DFT results

r2SCAN+rVV10 run on amorphous silicon oxycarbide with 9% C and no H (modelled as Si42C10O64), reaction Si-C + NH3 → Si-NH2 + H-C of one molecule with one Si-C bond, at one 1.96 Å bond picked for a low product, with the attacked Si bonded to 3 O and 1 C, and the leaving C to 4 Si at angles of 105°, 106° and 127° to the bond (remark: the glass is a bond-switching model) finished: calculated band gap Eg at Γ of the pristine host (no molecule present) = 5.06 eV, calculated Γ-point band gap of the supercell in the pre-reaction complex = 5.01 eV, calculated zone-center band gap of the reacted supercell = 4.72 eV
transition-state theory on optB88-vdW//r2SCAN+rVV10 run on a-Al2O3 with a surface OH coverage of 7.2 per nm², tricarbonyl(cycloheptatriene)molybdenum adsorbed on a full inhibitor layer of acetylacetone (enol) (bound by Hacac + OH* → C5H7O2* + H2O; 3.6 per nm²), less one molecule per cell,, 1.11 nm² cell, gas at 10 Pa (remark: not checked against measurements; one patch of a glass that a learned potential made; the slab has a lower form; with estimated vibrations) finished: log10(equilibrium coverage) of the molecularly adsorbed species at 250 °C, as a fraction of sites and with reactions neglected = -6.3
ωB97M-V//ωB97X-D3(BJ) run on dissociative (e,2e) reaction of gas-phase ZrO yielding Zr⁺ and atomic O (remark: not checked against measurements; a ground state's spin is unsure; spin-contaminated; an atom's spin-orbit lowering may be too small) finished: thermodynamic energy threshold E_thr at 0 K = 14.16 eV
HSE06 on r2SCAN geometries run on amorphous InGaZnO4, O atom (neighbours Ga at 1.94 Å (which has 3 O), Zn at 1.94 Å (5 O), In at 2.18 Å (6 O), In at 2.20 Å (6 O); 3.75 Å from the defect) at an O vacancy holding one H (charge -1; as H on metal; the missing O was bonded to 1 In, 2 Ga and 1 Zn; nearest metals Ga at 2.0 Å, Zn at 2.0 Å, Ga at 2.2 Å, In at 2.4 Å and Zn at 3.3 Å) (remark: such values missed their lab check; a learned potential made the glass; it may ionize in a larger cell; metals trap two of the electrons, and in HSE06 such forms are almost never as stable as charge +1) finished: ¹⁷O quadrupolar coupling constant C_Q = -2.54 MHz, asymmetry parameter η of the electric field gradient tensor = 0.45
PBEsol + transition-state theory with r2SCAN vibrations run on the Ca vacancy on Ca/Si-terminated CrB-type CaSi(001), ideal cut (remark: the same calculation in r2SCAN missed its lab check on pure metals' adatoms; its lowest form is Si vacancy plus Si on Ca's site; a lower path may exist; this ideal face wouldn't be stable in equilibrium) finished: log10 of the single-defect diffusivity transverse to [100] in cm² s⁻¹ at 300 °C = -24.0
DFT (r2SCAN) run on regular In-O bond near the a-Al2O3/a-In3GaZn2O8 interface, 1.7 Å into the amorphous In3GaZn2O8 from interface 1, total charge 0, reaction: In-O + H2 → In-H + H-O (remark: one path at one site in one model; may include a change elsewhere in the stack; the end is hardly a minimum; not checked against measurements) finished: final-state energy relative to the isolated neutral site and gas-phase H2 = 1.38 eV
RPBE + transition-state theory with r2SCAN vibrations run on Al vacancy on the Al/Sc-terminated (100) surface of L1_2 Al3Sc, ideal cut, lowest-energy termination (remark: the same calculation in r2SCAN missed its lab check on pure metals' adatoms; uses lower magnetic states in which it wasn't relaxed) finished: decimal logarithm of the defect diffusivity in cm²/s at 300 °C = -20.6, decimal logarithm of the thickness-weighted surface mass diffusivity δD in cm³/s at 100 °C in the stoichiometric crystal = -53.4, decimal logarithm of the thickness-weighted surface mass diffusivity δD in cm³/s at 300 °C in the stoichiometric crystal = -37.1, decimal logarithm of the thickness-weighted surface mass diffusivity δD in cm³/s at 400 °C in the stoichiometric crystal = -32.5
r2SCAN-D4//ωB97X-D3(BJ) run on product complex (PC) of MoOF4(g) + Si(NH2)3(g) → MoF4(g) + Si(O)(NH2)3(g), doublet; second reactant: a molecular model of a K centre, which is a threefold Si with an unpaired electron; surface modeled: silicon nitride (remark: not checked against measurements) finished: H − H(separated reactants) at 298 K = -297.2 kJ/mol